First-principles data

We ran HSE06 on r2SCAN geometries on an O atom (bonded to 2 In and 1 Zn; 3.91 Å from the defect) at interstitial H (charge -1; as a hydroxyl; nearest metals Zn at 2.4 Å, Ga at 2.7 Å, In at 2.8 Å, In at 2.9 Å and Zn at 3.3 Å) in non-crystalline InGaZnO$_4$ (remark: such values missed their lab check; a learned potential made the glass; metals trap two of the electrons, and in HSE06 such forms are almost never as stable as charge +1; includes a lasting rearrangement of the glass) and found that its ¹⁷O quadrupole coupling constant (C_Q) is 5.46 MHz.